compound; symmetry; theory; remark; hole eff. mass (directional harmonic avg.) [mₑ]
rhombohedral Sr₂TeI₂; R-3m; r2SCAN+rVV10; -; 0.667
In4Se5S; Pm; AM05; doubtful; 0.710
triclinic HfZrTiTeS₅; P1; HSEsol+SOC; -; 0.317
tetragonal BeZn₃S₄; I-42m; TASK; -; 0.481
hexagonal RbScTe₂; P6₃/mmc; EV93; -; 0.386
CsRbS; F-43m; LDA; doubtful; 2.214
tetragonal CdHfN₂; I-42d; r²SCAN; doubtful; 1.018
rhombohedral ordered Ge₀.₈Sn₀.₂Se₀.₆Te₀.₄; R3m; r²SCAN; -; 0.377